{"formula": "amorphous SiO₂ with 4.1×10¹⁴ OH/cm²", "case": "reaction O-H* + CoCp2 → O-Co(C5H5)* + CpH (CoCp2 = bis(cyclopentadienyl)cobalt) at a full inhibitor layer of acetic acid (bound by AcOH + OH* → C2H3O2* + H2O; 3.4 per nm²), less one molecule per cell,, lateral cell area 1.45 nm², under 10 Pa of gas", "xc": "transition-state theory on r²SCAN+rVV10", "remark": "not checked against measurements; one patch of a glass that a learned potential made; the slab has a lower form; with estimated vibrations", "activation energy for reaction out of the adsorbed state from the Arrhenius equation at 250 °C [eV]": 1.51, "log10 A (s⁻¹), reaction from the adsorbed state, 250 °C": 11.2, "log k (base 10, k in s⁻¹) for the surface reaction from the adsorbed state at 250 °C": -3.4, "decadic logarithm of the reverse reaction rate constant, k in s⁻¹, at 250 °C": 4.6, "log10 of the probability of reaction per gas-surface collision at 250 °C": -14.8}
{"formula": "H-terminated Si(100)-(2×1) (one H per dimer atom)", "case": "Cl atom (in Cl2Si; bonded to Si; one of 2 alike) of reacted SiCl2 (inserted into a surface Si-Si bond), surface coverage 0.85 nm⁻²", "xc": "r²SCAN ΔSCF on r²SCAN+rVV10 geometries", "remark": "not checked against measurements; other products may be lower", "Cl 2p3/2 binding energy minus that of Cl bonded to Si in gaseous SiCl₂ [eV]": -2.22, "initial-state component of the Cl 2p3/2 binding energy shift with respect to Cl bound to Si in gaseous SiCl₂ [eV]": -0.34, "core-hole screening part of the Cl 2p3/2 CLS relative to Cl bonded to Si in an isolated SiCl₂ molecule [eV]": -1.88}
{"formula": "hydroxylated (0001) surface of α-Al₂O₃ with a bridging OH coverage of 15.3 per nm²", "case": "ordered monolayer of the aminosilane C6H17NSi (O-H* + R-SiMe2(NMe2) → O-SiMe2R* + HNMe2, R = ethyl), areal density 2.04 nm⁻², 2-molecule supercell", "xc": "r²SCAN+rVV10 on rev-vdW-DF2 geometries", "remark": "not checked against measurements", "per-molecule reaction energy ΔEr (from the uncoated surface and gaseous reactant, ΔEr < 0 favorable) [eV]": -0.63}
{"formula": "CH₃F* → CH₃* + F* on Rh(211)", "xc": "RPBE//rev-vdW-DF2", "energy barrier for the surface reaction from the adsorbed initial state [eV]": 1.18, "transition-state energy referenced to the vapor-phase reactant [eV]": 1.24}
{"formula": "low-density amorphous InGaZnO₄ (5.24 g/cm³)", "case": "Zn atom (bonded to 4 O; 3.58 Å from the defect) at an O vacancy holding one H (charge +1; as H on metal; the missing O was bonded to 1 Ga and 2 Zn; nearest metals Ga at 1.9 Å, Zn at 2.1 Å, Zn at 2.2 Å, Zn at 3.0 Å and Ga at 3.0 Å)", "xc": "HSE06 on r²SCAN geometries", "remark": "such values missed their lab check; a learned potential made the glass; includes a lasting rearrangement of the glass", "⁶⁷Zn C_Q [MHz]": -15.5}
{"formula": "monoclinic HfO₂", "case": "substitutional C impurity at the Hf site (C_{Hf}), charge state 0, off-center C resembling a vacancy-interstitial pair, defect density 1e20 cm⁻³", "xc": "r²SCAN + T-matrix and Boltzmann transport", "remark": "this method missed its lab check; the host's anharmonic force constants fit less well than usual", "mean phonon-defect scattering rate τ⁻¹ at a frequency of 1.5 THz [ns⁻¹]": 13, "mean phonon-defect scattering rate τ⁻¹ at a frequency of 2 THz [ns⁻¹]": 41, "mean phonon-defect scattering rate τ⁻¹ at a frequency of 3 THz [ns⁻¹]": 100, "mean phonon-defect scattering rate τ⁻¹ at a frequency of 4 THz [ns⁻¹]": 110, "mean phonon-defect scattering rate τ⁻¹ at a frequency of 6 THz [ns⁻¹]": 140, "mean phonon-defect scattering rate τ⁻¹ at a frequency of 8 THz [ns⁻¹]": 150}
{"formula": "4H-SiC", "sg": "P63mc", "case": "Co on Si's site, 4H polytype, charge 0, spin 1/2, on the hexagonal site of Si, about Cs symmetry, nucleus: C with 3 Si at 1.85 Å and 1 Co at 1.96 Å, 1.96 Å from the atom with the most spin", "xc": "DFT-HSE06", "remark": "may be spin-contaminated", "smallest-magnitude principal value of the ¹³C hyperfine tensor [MHz]": 22.7, "middle principal component of the carbon-13 HFC tensor (ordered by magnitude) [MHz]": 22.9, "largest-magnitude principal value of the ¹³C hyperfine tensor [MHz]": 55.2, "core polarisation term of the ¹³C isotropic HFCC [MHz]": -5.72}
{"formula": "the gas-phase ion-pair formation e⁻ + IrCp(CO)(NCMe) → IrCp(CO)⁻ + MeCN⁺ + e⁻", "case": "NCMe: acetonitrile", "xc": "ωB97M-V//ωB97X-D3(BJ)", "remark": "not checked against measurements", "thermodynamic threshold energy at 0 K [eV]": 11.91}
{"formula": "N occupying the oxygen site in amorphous 5:1:6 In-Ga-Zn oxide", "case": "at an O site with original In–O bond lengths of 1.99, 2.19, 2.20 and 2.24 Å", "xc": "DFT-HSE06", "remark": "a learned potential made the glass; not checked against measurements, and a related check on crystals missed; one site in one model", "energy of reaction of ½N₂ with the oxygen vacancy of charge 0 to give a filled site of charge -1 (Fermi level at the bottom of the conduction band, negative if energetically favourable) [eV]": 0.86, "energy of reaction of ½N₂ with the oxygen vacancy of charge +2 to give a filled site of charge -1 (Fermi level at the bottom of the conduction band, negative if energetically favourable) [eV]": 0.90}
{"formula": "GaN", "sg": "P6₃mc, no. 186", "case": "ordered alloy formed by replacing 1 out of every 2 Ga atoms with Al, wurtzite-type, uncharged GaAlN₂ cell in space group P3m1 with full (0001) monolayers of Al", "xc": "DFT-PBEsol", "average lattice parameter a referred to the host unit cell [Å]": 3.148, "mean cell parameter c, normalised to the host cell [Å]": 5.100}
{"formula": "oxidative addition IrCl₃(g) + SiH₄(g) → IrH(SiH₃)Cl₃(g)", "xc": "ωB97M-V//ωB97X-D3(BJ)", "remark": "this method missed its lab check on activation energies; spin-contaminated; a lower saddle may exist; strong spin-orbit coupling is left out", "singlet TS enthalpy at 298 K with respect to the isolated reactants (step 2 of 2) [kJ mol⁻¹]": -86.0}
{"formula": "gas-phase ion-pair formation e⁻ + Ta(NtBu)(NEt2)2 → Ta(NEt2)2⁺ (rearranged) + NtBu⁻ + e⁻", "xc": "r²SCAN-D4//ωB97X-D3(BJ)", "remark": "not checked against measurements; a ground state's spin is unsure", "thermodynamic threshold energy at 0 K [eV]": 10.99}
{"formula": "an isolated pair of neutral Fe and Au atoms", "case": "lowest electronic state found, relative to the separate atoms", "xc": "scalar-relativistic ωB97M-V", "remark": "not checked against measurements", "pair interaction energy at an interatomic distance of 1.4 Å [eV]": 27.03, "pair interaction energy at an interatomic distance of 1.5 Å [eV]": 17.17, "pair interaction energy at an interatomic distance of 1.6 Å [eV]": 10.36, "pair interaction energy at an interatomic distance of 1.8 Å [eV]": 2.999, "pair interaction energy at an interatomic distance of 2 Å [eV]": -0.080, "pair interaction energy at an interatomic distance of 2.2 Å [eV]": -1.247}
{"formula": "interstitial O atom beneath the Al₃Ti(110) surface with Al termination", "case": "most favorable subsurface site in the top 2.15 Å for the most weakly adsorbed atom at a coverage of 5.7 O atoms per nm² (4 per supercell), the rest left on the surface", "xc": "RPBE on rescaled rev-vdW-DF2 geometries", "remark": "the same calculation in rev-vdW-DF2 missed its lab check on pure metals; reference state: metastable, as a structure with another adatom moved lies lower", "energy with respect to surface-adsorbed O [eV]": 0.41}
{"formula": "H₂ on an initially clean (100) surface of Si₀.₅Ge₀.₅ with tilted (buckled) dimers in a p(2×2) arrangement", "case": "0.82 intact molecules per nm²", "xc": "r²SCAN+rVV10", "remark": "one random arrangement of the alloy", "surface deformation energy [eV]": 0.00, "E(adsorbate in adsorbed geometry) − E(relaxed free adsorbate) [eV]": 0.00, "interaction energy of the deformed adsorbate and surface [eV]": -0.06, "Ec^nl contribution to E_ads [eV]": -0.04, "zero-point energy change upon adsorption (ΔZPE) [eV]": 0.04, "highest harmonic ν̃ of the adsorbate [cm-1]": 4358}
{"formula": "β-Si₃N₄", "case": "N monovacancy neighboring a substitutional Ti impurity at the Si site (V_{N}–Ti_{Si}), charge -3, spin 1, on the N site with 3 Si at a mean 1.74 Å, about Cs symmetry, nucleus: Si with 4 N at 1.65 to 1.76 Å, 3.31 Å from the atom with the most spin, mean of 2 alike", "xc": "r²SCAN on HSE06 geometries", "remark": "the ground state is unsure; the isotropic part lacks core polarization", "isotropic HFCC of ²⁹Si [MHz]": -25.6, "A_dip(²⁹Si) (A∥ = A_iso + 2A_dip) [MHz]": -1.09}